{"formula": "α-quartz germanium dioxide(101̄2) surface", "sg": "No. 152", "xc": "r2SCAN+rVV10", "semilocal ionisation energy [eV]": 9.41, "semilocal electron affinity [eV]": 5.22}
{"formula": "CuInSeS", "sg": "I212121", "xc": "r2SCAN+rVV10", "density [g/cm³]": 5.34, "energy above competing phases [meV/atom]": 4, "cohesive energy [eV/atom]": 3.72}